First-principles data

[r²SCAN] near-interfacial nitrogen vacancy in the Al₂O₃/Al₀.₂₅Ga₀.₇₅N(0001) system, 6.1 Å into the Al0.25Ga0.75N from interface 2, the N face, (000-1), of Al0.25Ga0.75N against Al2O3, at a site bonded to 1 Al + 3 Ga (remark: one site in one model; the same calculation in HSE06 missed its lab check): defect transition level (+3/+1) above EV of Al₀.₂₅Ga₀.₇₅N = 0.11 eV, defect transition level (+1/0) above EV of Al₀.₂₅Ga₀.₇₅N = 2.61 eV
[r²SCAN] N3≡Ga• + SH near the polar-face SiO₂/Al₀.₂₅Ga₀.₇₅N interface, 0.6 Å into the Al0.25Ga0.75N from interface 1, the metal face, (0001), of Al0.25Ga0.75N against SiO2 (remark: one site in one model; a lower structure may be missing; the passivant also bonds to other atoms; the passivant doesn't stay bonded at the defect; the defect moves or rebonds away from this site; a nearby site is lower; a lower state of another sort isn't counted; its depth differs with its charge; the same calculation in HSE06 missed its lab check): defect transition level (+1/0) above EV of Al₀.₂₅Ga₀.₇₅N = 0.85 eV
[HSE06] N_3≡Si configuration, Si substituting for the dangling-bond Ga, near the interface of Si₃N₄ on the polar Al₀.₂₅Ga₀.₇₅N faces, 0.6 Å into the Al0.25Ga0.75N from interface 1, the metal face, (0001), of Al0.25Ga0.75N against Si3N4 (remark: one site in one model; the defect moves or rebonds away from this site; this method missed its lab check): defect transition level (+2/+1) above EV of Al₀.₂₅Ga₀.₇₅N = 2.37 eV